Simulation summary

When ordered Si0.5Ge2.5C (P-42m) is calculated with PET-OMat-S (machine-learned potential), the ΔEf is 0.49 eV/atom.

We ran PET-OMAD-S+D3(BJ) (machine-learned potential) on AlAs2Ga4PSb2 (Cm) and found that its ΔEf is -0.20 eV/atom.

When a two-dimensional crystal of Pt3Se4Te2 (P3m1) (1 monolayer) is calculated with LDA, the ΔEf is -0.26 eV/atom.

We ran PBEsol+D3(BJ) on InSbTe3 (R3m) (remark: doubtful: it includes the strain energy of another functional's geometry) and found that its ΔEf is -0.16 eV/atom.

We ran PET-OMat-S (machine-learned potential) on CdSSeZn (I212121) and found that its ΔEf is -0.69 eV/atom.

When Bi3SbTe6 (Cm) is calculated with MACE-MPA-0+D3(BJ) (machine-learned potential), the ΔEf is -0.23 eV/atom.

When Li4O8SSe (P-1) is calculated with PBEsol, the ΔEf is -1.74 eV/atom.

When Al5GaP6 (Pmm2) is calculated with PET-OMAD-S (machine-learned potential), the ΔEf is -0.54 eV/atom.

We ran PBEsol on In2Ga3P5 (R3m) and found that its ΔEf is -0.29 eV/atom.

We ran r²SCAN on NiIn4 (Ccce) (remark: doubtful: it includes the strain energy of another functional's geometry) and found that its ΔEf is -0.08 eV/atom.

When MoSi2-type Hf2Cu (I4/mmm) is calculated with PBEsol (remark: doubtful: it includes the strain energy of another functional's geometry), the ΔEf is -0.15 eV/atom.

When PtNiGeSi (Pmn21) is calculated with AM05 (remark: doubtful: it includes the strain energy of another functional's geometry), the ΔEf is -0.56 eV/atom.

When NaLaZr2O6 (Imm2) is calculated with LDA (remark: doubtful: it includes the strain energy of another functional's geometry), the ΔEf is -3.52 eV/atom.

We ran PBE on HfLi8O6 (R-3) and found that its ΔEf is -2.27 eV/atom.

When a sheet of HfZrSeS5 is calculated with SCAN (remark: doubtful: it includes the strain energy of another functional's geometry), the ΔEf is -1.39 eV/atom.

When HfTiV2O8 (C222) is calculated with PBEsol, the ΔEf is -2.85 eV/atom.

When GeHf2N8Si2Sn (Pm) is calculated with PET-OMat-S (machine-learned potential), the ΔEf is -0.79 eV/atom.

We ran PBEsol on TiPd2Zn (P4/mmm) and found that its ΔEf is -0.57 eV/atom.

We ran LDA on CdS4Tm2 (Fd-3m) and found that its ΔEf is -1.55 eV/atom.

We ran rVV10 on AlGa4InN6 (Cmm2) and found that its ΔEf is -0.16 eV/atom.

When bismuth(III) telluride (R-3m) is calculated with PET-MAD-S 1.6+D3(BJ) (machine-learned potential), the ΔEf is -0.29 eV/atom. In the lab, it shows a formation enthalpy of -77.4 kJ/mol (298 K).

When Al3As2P (P3m1) is calculated with r²SCAN (remark: doubtful: it includes the strain energy of another functional's geometry), the ΔEf is -0.67 eV/atom.

When MoSi8TiZr2 (P2) is calculated with SevenNet-0 (machine-learned potential), the ΔEf is -0.57 eV/atom.

We ran PET-MAD-S 1.6 (machine-learned potential) on Al3Ga2InNP5 (Cm) and found that its ΔEf is -0.55 eV/atom.

We ran rev-vdW-DF2 on zirconium triselenide (P21/m) and found that its ΔEf is -1.09 eV/atom.

When Co4Fe7Ni3 (P4/mmm) is calculated with PBE+rVV10L (remark: doubtful: it includes the strain energy of another functional's geometry), the ΔEf is 0.00 eV/atom.

When ordered Ge0.5Si0.5O2 (I41md) is calculated with PBE, the ΔEf is -2.08 eV/atom.

When TaMo3S5Se3 (P3m1) is calculated with SevenNet-l3i5 (machine-learned potential) (remark: doubtful: it includes the strain energy of another functional's geometry), the ΔEf is -0.83 eV/atom.

When BaCu2S2 (I4/mmm) is calculated with PBE (remark: doubtful: it includes the strain energy of another functional's geometry), the ΔEf is -0.93 eV/atom.

We ran PET-OMAD-S (machine-learned potential) on In4P3N (P-43m) and found that its ΔEf is -0.07 eV/atom.

We ran r²SCAN on Cd4MgSTe4 (Cm) and found that its ΔEf is -0.70 eV/atom.

We ran PBEsol on Al3AsP2 (C222) and found that its ΔEf is -0.52 eV/atom.